DFT results

At the rev-vdW-DF2 level, Cl on the Se site (next to 3 Nb) in hexagonal MoNbSe4 [P-6m2] (6.25% Cl) shows a lattice parameter a of 3.363 Å, a lattice parameter c of 12.92 Å, a mean distance between the dopant and its 3 nearest neighbours of 2.566 Å and a relative change in mean atomic volume of -0.479 %.
At the PBEsol level, the (10-11) surface of Ge3Si [R-3m] (3.4 Å film, hydrogen-capped) shows an E_vac − E_VBM of 5.15 eV.